Calculated properties

* Al1 F6 La1 in R-3, #148: r²SCAN+rVV10 formation energy -4.2 eV/atom
* B1 Se1 in R3m, #160: optB88-vdW total magnetic moment per atom 0.0 μB/atom